Calculated properties

BrISe8 (P1, No. 1) by r2SCAN+D4 => frequency of the softest optical mode at the Brillouin-zone center 27 1/cm, highest phonon frequency at Γ with the non-analytical term correction 250 1/cm
Bi3O4I (P4/mmm) by r2SCAN+D4 => frequency of the softest optical mode at the Brillouin-zone center 56 1/cm, highest phonon frequency at Γ with the non-analytical term correction 498 1/cm